DFT results

Q: What does the Bethe-Salpeter equation (on r2SCAN's bands) give for alpha-quartz-type boron orthophosphate (gap: G0W0)?
A: The binding energy of the lowest singlet exciton by the Bethe-Salpeter equation is 1.143 eV, the separation of the lowest singlet from the first that isn't dark is 83 meV and the height of the lowest singlet exciton above the lowest triplet is 418.4 meV.

Task: estimate the the Bethe-Salpeter equation (on r2SCAN's bands) result for aluminium phosphite (space group P63/m) (gap: G0W0).
Answer: binding energy of the lowest singlet exciton by the Bethe-Salpeter equation 1.446 eV, height of the first bright exciton above the lowest singlet 150 meV, separation of the lowest singlet from the first that isn't dark 137 meV, total oscillator strength of the first bright exciton 0.14 per nm³ and best-polarised oscillator strength of the first bright exciton 0.4 per nm³

Task: estimate the the Bethe-Salpeter equation (on r2SCAN's bands) result for ZnBe2I4Br2 (space group Ibam).
Answer: binding energy of the lowest singlet exciton by the Bethe-Salpeter equation 0.980 eV, separation of the lowest singlet from the first that isn't dark 0.000 meV and height of the lowest singlet exciton above the lowest triplet 271.5 meV

Task: estimate the the Bethe-Salpeter equation (on r2SCAN's bands) result for Rb2S2 (space group P-62m).
Answer: binding energy of the lowest singlet exciton by the Bethe-Salpeter equation 1.456 eV, separation of the lowest singlet from the first that isn't dark 0.000 meV and height of the lowest singlet exciton above the lowest triplet 639.7 meV

Q: What does the Bethe-Salpeter equation (on r2SCAN's bands) give for BNH2 (space group Cmc21)?
A: The binding energy of the lowest singlet exciton by the Bethe-Salpeter equation is 0.532 eV.

Q: What does the Bethe-Salpeter equation (on r2SCAN's bands) give for KNa(BH4)2 (space group R-3m)?
A: The binding energy of the lowest singlet exciton by the Bethe-Salpeter equation is 1.496 eV, the height of the first bright exciton above the lowest singlet is 425 meV, the total oscillator strength of the first bright exciton is 21.60 per nm³ and the best-polarised oscillator strength of the first bright exciton is 32.4 per nm³.

Task: estimate the the Bethe-Salpeter equation (on r2SCAN's bands) result for Hg3Ga2S2Br4 (space group Pnnm).
Answer: binding energy of the lowest singlet exciton by the Bethe-Salpeter equation 0.323 eV, height of the first bright exciton above the lowest singlet 0.000 meV, separation of the lowest singlet from the first that isn't dark 0.000 meV and height of the lowest singlet exciton above the lowest triplet 564.5 meV

Q: What does the Bethe-Salpeter equation (on r2SCAN's bands) give for magnesium dibromide (space group R-3m)?
A: The binding energy of the lowest singlet exciton by the Bethe-Salpeter equation is 0.405 eV, the height of the first bright exciton above the lowest singlet is 0.000 meV, the total oscillator strength of the first bright exciton is 1.17 per nm³ and the height of the lowest singlet exciton above the lowest triplet is 113.5 meV.

Task: estimate the the Bethe-Salpeter equation (on r2SCAN's bands) result for Si4B2As4O17 (space group Cm) (gap: G0W0).
Answer: binding energy of the lowest singlet exciton by the Bethe-Salpeter equation 1.683 eV, height of the first bright exciton above the lowest singlet 143 meV, separation of the lowest singlet from the first that isn't dark 0.000 meV, total oscillator strength of the first bright exciton 0.26 per nm³, best-polarised oscillator strength of the first bright exciton 0.8 per nm³ and height of the lowest singlet exciton above the lowest triplet 484.0 meV

Task: estimate the the Bethe-Salpeter equation (on r2SCAN's bands) result for NaSrAlWO6 (space group F-43m).
Answer: binding energy of the lowest singlet exciton by the Bethe-Salpeter equation 1.015 eV and height of the lowest singlet exciton above the lowest triplet 285.9 meV

Q: What does the Bethe-Salpeter equation (on r2SCAN's bands) give for Rb2BaS2 (space group P-3m1)?
A: The binding energy of the lowest singlet exciton by the Bethe-Salpeter equation is 0.484 eV, the height of the first bright exciton above the lowest singlet is 0.000 meV, the total oscillator strength of the first bright exciton is 3.02 per nm³ and the best-polarised oscillator strength of the first bright exciton is 4.5 per nm³.

Task: estimate the the Bethe-Salpeter equation (on r2SCAN's bands) result for NbCl4 (space group C2/m).
Answer: binding energy of the lowest singlet exciton by the Bethe-Salpeter equation 1.406 eV and height of the lowest singlet exciton above the lowest triplet 398.1 meV

Task: estimate the the Bethe-Salpeter equation (on r2SCAN's bands) result for Rb3GeOS2 (space group C2/m).
Answer: binding energy of the lowest singlet exciton by the Bethe-Salpeter equation 0.713 eV, height of the first bright exciton above the lowest singlet 0.000 meV, separation of the lowest singlet from the first that isn't dark 0.000 meV, total oscillator strength of the first bright exciton 1.35 per nm³, best-polarised oscillator strength of the first bright exciton 4.1 per nm³ and height of the lowest singlet exciton above the lowest triplet 457.7 meV

Task: estimate the the Bethe-Salpeter equation (on r2SCAN's bands) result for cubic caesium silver indium chloride.
Answer: binding energy of the lowest singlet exciton by the Bethe-Salpeter equation 0.313 eV and separation of the lowest singlet from the first that isn't dark 305 meV

Task: estimate the the Bethe-Salpeter equation (on r2SCAN's bands) result for K2BaO2 (space group P-3m1).
Answer: binding energy of the lowest singlet exciton by the Bethe-Salpeter equation 0.665 eV, height of the first bright exciton above the lowest singlet 0.000 meV, separation of the lowest singlet from the first that isn't dark 0.000 meV, total oscillator strength of the first bright exciton 2.52 per nm³, best-polarised oscillator strength of the first bright exciton 3.8 per nm³ and height of the lowest singlet exciton above the lowest triplet 218.8 meV

Task: estimate the the Bethe-Salpeter equation (on r2SCAN's bands) result for cubic strontium thorate.
Answer: binding energy of the lowest singlet exciton by the Bethe-Salpeter equation 0.273 eV and height of the lowest singlet exciton above the lowest triplet 16.2 meV

Q: What does the Bethe-Salpeter equation (on r2SCAN's bands) give for zinc(II) chloride (space group I4/mcm)?
A: The binding energy of the lowest singlet exciton by the Bethe-Salpeter equation is 0.896 eV, the height of the first bright exciton above the lowest singlet is 0.000 meV, the separation of the lowest singlet from the first that isn't dark is 0.000 meV, the total oscillator strength of the first bright exciton is 3.33 per nm³, the best-polarised oscillator strength of the first bright exciton is 5.0 per nm³ and the height of the lowest singlet exciton above the lowest triplet is 545.1 meV.

Q: What does the Bethe-Salpeter equation (on r2SCAN's bands) give for CsSrGaH6 (space group F-43m)?
A: The binding energy of the lowest singlet exciton by the Bethe-Salpeter equation is 0.584 eV, the separation of the lowest singlet from the first that isn't dark is 393 meV and the height of the lowest singlet exciton above the lowest triplet is 402.5 meV.

Q: What does the Bethe-Salpeter equation (on r2SCAN's bands) give for stannous chlorofluoride (space group Pnma)?
A: The binding energy of the lowest singlet exciton by the Bethe-Salpeter equation is 0.442 eV, the height of the first bright exciton above the lowest singlet is 0.000 meV, the total oscillator strength of the first bright exciton is 0.49 per nm³, the best-polarised oscillator strength of the first bright exciton is 1.5 per nm³ and the height of the lowest singlet exciton above the lowest triplet is 583.3 meV.

Task: estimate the the Bethe-Salpeter equation (on r2SCAN's bands) result for Na3SF (space group Pm-3m).
Answer: binding energy of the lowest singlet exciton by the Bethe-Salpeter equation 0.539 eV, height of the first bright exciton above the lowest singlet 0.000 meV, total oscillator strength of the first bright exciton 5.26 per nm³ and height of the lowest singlet exciton above the lowest triplet 128.5 meV

Q: What does the Bethe-Salpeter equation (on r2SCAN's bands) give for KNa2H3 (space group P-3m1)?
A: The binding energy of the lowest singlet exciton by the Bethe-Salpeter equation is 0.943 eV, the height of the first bright exciton above the lowest singlet is 0.000 meV, the separation of the lowest singlet from the first that isn't dark is 0.000 meV, the total oscillator strength of the first bright exciton is 4.67 per nm³, the best-polarised oscillator strength of the first bright exciton is 7.0 per nm³ and the height of the lowest singlet exciton above the lowest triplet is 355.4 meV.

Task: estimate the the Bethe-Salpeter equation (on r2SCAN's bands) result for antimony(III) oxide fluoride (space group P21/m).
Answer: binding energy of the lowest singlet exciton by the Bethe-Salpeter equation 0.605 eV and height of the lowest singlet exciton above the lowest triplet 586.2 meV

Q: What does the Bethe-Salpeter equation (on r2SCAN's bands) give for Li4BeN2 (space group R-3m)?
A: The binding energy of the lowest singlet exciton by the Bethe-Salpeter equation is 0.566 eV, the height of the first bright exciton above the lowest singlet is 389 meV, the total oscillator strength of the first bright exciton is 0.71 per nm³ and the height of the lowest singlet exciton above the lowest triplet is 141.1 meV.

Q: What does the Bethe-Salpeter equation (on r2SCAN's bands) give for Mg2Zn2Ta2O9 (space group P-3c1) (gap: G0W0)?
A: The binding energy of the lowest singlet exciton by the Bethe-Salpeter equation is 0.914 eV, the height of the first bright exciton above the lowest singlet is 142 meV, the separation of the lowest singlet from the first that isn't dark is 91 meV, the total oscillator strength of the first bright exciton is 0.11 per nm³, the best-polarised oscillator strength of the first bright exciton is 0.3 per nm³ and the height of the lowest singlet exciton above the lowest triplet is 126.8 meV.

Q: What does the Bethe-Salpeter equation (on r2SCAN's bands) give for Tl2BrF (space group I4/mcm)?
A: The binding energy of the lowest singlet exciton by the Bethe-Salpeter equation is 0.283 eV, the height of the first bright exciton above the lowest singlet is 0.000 meV, the total oscillator strength of the first bright exciton is 0.34 per nm³ and the height of the lowest singlet exciton above the lowest triplet is 85.6 meV.

Task: estimate the the Bethe-Salpeter equation (on r2SCAN's bands) result for tetragonal yttrium oxide fluoride (space group P4/nmm).
Answer: binding energy of the lowest singlet exciton by the Bethe-Salpeter equation 1.258 eV, height of the first bright exciton above the lowest singlet 233 meV, total oscillator strength of the first bright exciton 3.05 per nm³, best-polarised oscillator strength of the first bright exciton 4.6 per nm³ and height of the lowest singlet exciton above the lowest triplet 267.2 meV

Q: What does the Bethe-Salpeter equation (on r2SCAN's bands) give for Zn2H3(BF4) (space group C2)?
A: The binding energy of the lowest singlet exciton by the Bethe-Salpeter equation is 1.333 eV, the height of the first bright exciton above the lowest singlet is 0.000 meV, the separation of the lowest singlet from the first that isn't dark is 0.000 meV, the total oscillator strength of the first bright exciton is 4.73 per nm³, the best-polarised oscillator strength of the first bright exciton is 14.2 per nm³ and the height of the lowest singlet exciton above the lowest triplet is 374.2 meV.

Task: estimate the the Bethe-Salpeter equation (on r2SCAN's bands) result for Rb2InBrCl2 (space group Immm).
Answer: binding energy of the lowest singlet exciton by the Bethe-Salpeter equation 1.052 eV, height of the first bright exciton above the lowest singlet 0.000 meV, separation of the lowest singlet from the first that isn't dark 0.000 meV, total oscillator strength of the first bright exciton 4.23 per nm³, best-polarised oscillator strength of the first bright exciton 12.7 per nm³ and height of the lowest singlet exciton above the lowest triplet 557.5 meV

Task: estimate the the Bethe-Salpeter equation (on r2SCAN's bands) result for LiB2CN (space group Pbcm).
Answer: binding energy of the lowest singlet exciton by the Bethe-Salpeter equation 0.215 eV, height of the first bright exciton above the lowest singlet 0.000 meV, separation of the lowest singlet from the first that isn't dark 0.000 meV and height of the lowest singlet exciton above the lowest triplet 18.2 meV

Task: estimate the the Bethe-Salpeter equation (on r2SCAN's bands) result for Th2COF2 (space group R3m).
Answer: binding energy of the lowest singlet exciton by the Bethe-Salpeter equation 0.541 eV, height of the first bright exciton above the lowest singlet 0.000 meV, total oscillator strength of the first bright exciton 1.02 per nm³, best-polarised oscillator strength of the first bright exciton 1.5 per nm³ and height of the lowest singlet exciton above the lowest triplet 89.3 meV

Task: estimate the the Bethe-Salpeter equation (on r2SCAN's bands) result for Ruddlesden-Popper Ba2ZrO4 (space group I4/mmm).
Answer: binding energy of the lowest singlet exciton by the Bethe-Salpeter equation 0.457 eV, height of the first bright exciton above the lowest singlet 228 meV, separation of the lowest singlet from the first that isn't dark 95 meV, total oscillator strength of the first bright exciton 0.85 per nm³, best-polarised oscillator strength of the first bright exciton 1.3 per nm³ and height of the lowest singlet exciton above the lowest triplet 6.6 meV

Q: What does the Bethe-Salpeter equation (on r2SCAN's bands) give for K2ZnO2 (space group Ibam)?
A: The binding energy of the lowest singlet exciton by the Bethe-Salpeter equation is 0.568 eV, the height of the first bright exciton above the lowest singlet is 0.000 meV, the total oscillator strength of the first bright exciton is 0.50 per nm³, the best-polarised oscillator strength of the first bright exciton is 1.5 per nm³ and the height of the lowest singlet exciton above the lowest triplet is 184.3 meV.